According to harmonic transition-state theory on r2SCAN+rVV10//rev-vdW-DF2, the adsorbed-state conversion of Hf(NH)F2 into Hf(HF)NF on (100)-oriented HfN with hafnium/nitrogen surface termination (remark: the same calculation in rev-vdW-DF2 missed its lab check on barriers; probably too high; no saddle, and the path may rise further) has a log10(k_1/s⁻¹), forward step, T = 200 °C of -15.4, a log10(k_1/s⁻¹), forward step, T = 300 °C of -10.3 and a log10(k_1/s⁻¹), forward step, T = 400 °C of -6.8.
At the harmonic transition-state theory on optB88-vdW//rev-vdW-DF2 level, the loss of one H atom from adsorbed CHCHCHCHCHCH to the W(110) surface, leaving CHCHCHCHCCH* and H* (remark: the same calculation in rev-vdW-DF2 missed its lab check on barriers) shows a log10(k_1/s⁻¹), forward step, T = 200 °C of 11.8, a log10(k_1/s⁻¹), forward step, T = 300 °C of 12.0, a log10(k_1/s⁻¹), forward step, T = 400 °C of 12.1 and a log10 of the reverse rate constant in s⁻¹ at 300 °C, per site at unit coverages of 3.4.